First-principles data

- amorphous InGaZnO4, O atom (bonded to 3 Ga; 2.94 Å from the defect) at an O vacancy (charge +2; the missing O was bonded to 2 Ga and 1 Zn; nearest metals Ga at 2.3 Å, Zn at 2.6 Å, Ga at 3.0 Å, Ga at 3.4 Å and Zn at 3.4 Å): LAK on r²SCAN geometries (remark: such values missed their lab check; a learned potential made the glass) ¹⁷O QCC (C_Q) 4.88 MHz